First-principles data

When Cs2CdPbCl6 [Fm-3m] is calculated with DFT (PBEsol), the ΔH_f is -1.54 eV/atom.
When ordered Cd0.5Hg0.5As2 [P2221] (2 + 2 superlattice) is calculated with r2SCAN meta-GGA, the ΔH_f is -0.06 eV/atom.
When Cs2SnGeI4Br2 [Pmmm] (1 + 1 superlattice) is calculated with PET-OMat-S (machine-learned potential), the ΔH_f is -1.07 eV/atom.
When MgZnSe2 [Pmc21] (1 + 1 superlattice) is calculated with r2SCAN meta-GGA (remark: doubtful: it includes the strain energy of another functional's geometry), the ΔH_f is -1.14 eV/atom.
We ran DFT (PBEsol) on GaIn2AsPSb [Pm] (1 + 1 superlattice) and found that its ΔH_f is -0.12 eV/atom.
We ran rVV10 on ordered Sn0.5Ge0.5Se0.5Te0.25S0.25 [Pm] (2 + 2 superlattice) and found that its ΔH_f is -0.33 eV/atom.
When ZrTiSi2 [Pmc21] (4 + 4 superlattice) is calculated with PET-OMat-S (machine-learned potential), the ΔH_f is -0.83 eV/atom.
When Sn2Pb2S2SeTe [Pm] (2 + 2 superlattice) is calculated with DFT (PBE) (remark: doubtful: it includes the strain energy of another functional's geometry), the ΔH_f is -0.39 eV/atom.
When ZrTi2VGe4 [Pmmm] is calculated with r2SCAN+rVV10 (remark: doubtful: it includes the strain energy of another functional's geometry), the ΔH_f is -0.41 eV/atom.
We ran SCAN on Cd2STe [P-4m2] (remark: doubtful: it includes the strain energy of another functional's geometry) and found that its ΔH_f is -0.59 eV/atom.
When Ti2Ta3Hf3 [Pmma] (2 + 2 superlattice) is calculated with rSCAN (remark: doubtful: it includes the strain energy of another functional's geometry), the ΔH_f is 0.14 eV/atom.
We ran DFT (PBE) on ordered PtGe0.5Si0.5 [Pmc21] and found that its ΔH_f is -0.54 eV/atom.
We ran r2SCAN meta-GGA on Hf2LaKO6 [Pmm2] (remark: doubtful: it includes the strain energy of another functional's geometry) and found that its ΔH_f is -3.54 eV/atom.
We ran DFT (PBEsol) on ZnHgHf2O6 [R32] (1 + 1 superlattice) and found that its ΔH_f is -2.47 eV/atom.
When Li4TiS4 [I-42m] is calculated with r2SCAN meta-GGA (remark: doubtful: it includes the strain energy of another functional's geometry), the ΔH_f is -1.52 eV/atom.
When WGeSi [Cmcm] is calculated with r2SCAN meta-GGA (remark: doubtful: it includes the strain energy of another functional's geometry), the ΔH_f is -0.07 eV/atom.
We ran SevenNet-0 (machine-learned potential) on molybdenum mononitride (MoN) [P63/mmc] and found that its ΔH_f is -0.44 eV/atom. Measurements on MoN (phase not stated) find a formation enthalpy of -70 kJ/mol.
We ran rev-vdW-DF2 on MoTiSe4 [P-6m2] and found that its ΔH_f is -0.84 eV/atom.
When a sheet of TaS2 is calculated with r2SCAN+D3(BJ), the ΔH_f is -1.15 eV/atom.
When SnSTe [P3m1] is calculated with DFT-LDA (remark: doubtful: it includes the strain energy of another functional's geometry), the ΔH_f is -0.21 eV/atom.
When ordered ScVAl0.5Ga0.5As [Pm] (1 + 1 superlattice) is calculated with DFT (PBE) (remark: doubtful: it includes the strain energy of another functional's geometry), the ΔH_f is -0.46 eV/atom.
When NiMnAl2 [P4/mmm] is calculated with DFT (PBE), the ΔH_f is -0.48 eV/atom.
We ran DFT-LDA on ordered Cd0.5Zn0.5S [P3m1] and found that its ΔH_f is -0.77 eV/atom.
When Cr2Ti2CN3 [Cmmm] (1 + 1 superlattice) is calculated with DFT (PBEsol), the ΔH_f is -1.05 eV/atom.
We ran AM05 on NbTiHfN3 [P3m1] and found that its ΔH_f is -1.79 eV/atom.
We ran SevenNet-l3i5 (machine-learned potential) on CoFe6Mn [Amm2] and found that its ΔH_f is -0.05 eV/atom.
We ran DFT (PBE) on ordered Al0.5Ga0.5Sb [P3m1] and found that its ΔH_f is -0.15 eV/atom.
We ran rev-vdW-DF2 on Re2SSeTe2 [P3m1] and found that its ΔH_f is 0.01 eV/atom.
When ordered Hf0.5Ti0.5VCN [P4/mmm] (1 + 1 superlattice) is calculated with PET-OMat-S (machine-learned potential), the ΔH_f is -0.97 eV/atom.
We ran DFT (PBEsol) on Al4V2ScHfSb4 [C222] (1 + 1 superlattice) and found that its ΔH_f is -0.20 eV/atom.
When PdNiPt2Ge2Si2 [Pm] (1 + 1 superlattice) is calculated with AM05 (remark: doubtful: it includes the strain energy of another functional's geometry), the ΔH_f is -0.56 eV/atom.
We ran DFT (PBEsol) on ordered Sc0.5Al0.5BN2 [P3m1] (1 + 1 superlattice) and found that its ΔH_f is -0.92 eV/atom.